Calculated properties

r2SCAN+rVV10//rev-vdW-DF2 gives the transfer of one iodine atom from adsorbed Mo(NH)I2 to the Mo/N-terminated β-Mo2N(001) surface to leave adsorbed Mo(NH)I (remark: the same calculation in rev-vdW-DF2 missed its lab check; the program warned about an electronic state) a forward activation barrier from the adsorbed reactant of 0.06 eV.
optB88-vdW//rev-vdW-DF2 predicts that the reaction Mo((CH3)3CN)2(N(CH3)2)2* → Mo(CH3C(CH2)(CH3)N)((CH3)3CN)(N(CH3)2)2* + H* on Mo(110) precovered with 3.4 N(CH3)2 per nm² (periodic surface cell of 1.75 square nanometres) (remark: the same calculation in rev-vdW-DF2 missed its lab check on clean surfaces' barriers; the layer rearranges into a higher form than its reference, and a lower one may exist) has a forward activation barrier from the adsorbed reactant of 1.12 eV and an apparent activation barrier, referenced to the gas-phase reactant of 0.21 eV.
RPBE//rev-vdW-DF2 predicts that cyclo[C(CH2CH3)(O)CCHCHCH]* + * → cyclo[C(CH2CH3)(O)CCCHCH]* + H* over Ru(10-15) has a forward activation barrier from the adsorbed reactant of 0.45 eV.
r2SCAN+rVV10//rev-vdW-DF2 gives the reaction SiH3I* → SiH2I* + H* on Si-terminated NbSi2(10-12) (remark: the same calculation in rev-vdW-DF2 missed its lab check; it probably has a faster way to split; the saddle is mainly another motion than the bond's breaking) a forward activation barrier from the adsorbed reactant of 0.14 eV and an apparent activation barrier, referenced to the gas-phase reactant of -0.39 eV.
r2SCAN+rVV10//rev-vdW-DF2 predicts that CCHCHCCCHO* → CCHCHCCCO* + H* on Ir(211) (remark: the same calculation in rev-vdW-DF2 missed its lab check) has a forward activation barrier from the adsorbed reactant of 0.85 eV.
r2SCAN+rVV10//rev-vdW-DF2 predicts that the reaction Rh(acac)(CO)2* → Rh(acac)(CO)* + CO* on Rh(111) (acac: acetylacetonate) (remark: the same calculation in rev-vdW-DF2 missed its lab check; the slab's lower magnetic state isn't used) has a forward activation barrier from the adsorbed reactant of 0.23 eV and an apparent activation barrier, referenced to the gas-phase reactant of -3.71 eV.
rev-vdW-DF2 gives SiO* → O* + Si* on Al-terminated RuAl(100) (remark: this method missed its lab check) a forward activation barrier from the adsorbed reactant of 0.97 eV and an apparent activation barrier, referenced to the gas-phase reactant of -1.54 eV.
RPBE//rev-vdW-DF2 predicts that dissociation of adsorbed SiHF into adsorbed SiF and an adsorbed H atom on Si-terminated MnP-type RhSi(011) (axes b < a < c) has a forward activation barrier from the adsorbed reactant of 0.32 eV.